- monoclinic ordered BeGeAs1.5P0.5 [C2, monoclinic]: evGW0 computed band gap 1.59 eV
- hexagonal SrBe4ZrO7 [P6_3mc, hexagonal]: r2SCAN meta-GGA formation energy -3.20 eV atom⁻¹